transition-state theory on r2SCAN+rVV10 gives a single W adatom on 1 ML pseudomorphic W/Ru(0001) (remark: not checked against measurements; the added element's arrangement is assumed) a jump rate per path along the easiest diffusion direction at 25 °C of 1.6e+08 s⁻¹, a jump rate per path along the easiest diffusion direction at 100 °C of 1.1e+09 s⁻¹, a jump rate per path along the easiest diffusion direction at 250 °C of 1e+10 s⁻¹ and a jump rate per path along the easiest diffusion direction at 400 °C of 3.4e+10 s⁻¹. transition-state theory on RPBE with r2SCAN+rVV10's prefactor gives an isolated Cu adatom on Cu(111) with 0.25 ML of Bi substituted into the surface layer (remark: not checked against measurements; the added element's arrangement is assumed) a jump rate per path along the easiest diffusion direction at 25 °C of 2.8e+06 s⁻¹, a jump rate per path along the easiest diffusion direction at 100 °C of 4.2e+07 s⁻¹, a jump rate per path along the easiest diffusion direction at 250 °C of 9.5e+08 s⁻¹ and a jump rate per path along the easiest diffusion direction at 400 °C of 5.4e+09 s⁻¹. transition-state theory on PBEsol with r2SCAN+rVV10's prefactor predicts that a single Mo adatom on Ag_1ML/Mo(110) (pseudomorphic) (remark: not checked against measurements; the clean slab's structure differs between functionals; the added element's arrangement is assumed) has a jump rate per path along the easiest diffusion direction at 25 °C of 5.5e+07 s⁻¹, a jump rate per path along the easiest diffusion direction at 100 °C of 4.4e+08 s⁻¹, a jump rate per path along the easiest diffusion direction at 250 °C of 4.7e+09 s⁻¹ and a jump rate per path along the easiest diffusion direction at 400 °C of 1.7e+10 s⁻¹. transition-state theory on RPBE with r2SCAN+rVV10's prefactor predicts that a single Ru adatom on W(110) with In in a quarter of its top layer (remark: not checked against measurements; the added element's arrangement is assumed) has a jump rate per path along the easiest diffusion direction at 25 °C of 4.8e-17 s⁻¹, a jump rate per path along the easiest diffusion direction at 100 °C of 2.9e-11 s⁻¹, a jump rate per path along the easiest diffusion direction at 250 °C of 0.00011 s⁻¹ and a jump rate per path along the easiest diffusion direction at 400 °C of 0.49 s⁻¹. transition-state theory on r2SCAN+rVV10 gives one Co ad-atom on Co(0001), θ_I = 1/4 (remark: not checked against measurements; the added element's arrangement is assumed; the prefactor is assumed, and may be tenfold off) a jump rate per path along the easiest diffusion direction at 25 °C of 5.5e+08 s⁻¹, a jump rate per path along the easiest diffusion direction at 100 °C of 4.5e+09 s⁻¹, a jump rate per path along the easiest diffusion direction at 250 °C of 5.3e+10 s⁻¹ and a jump rate per path along the easiest diffusion direction at 400 °C of 2.2e+11 s⁻¹.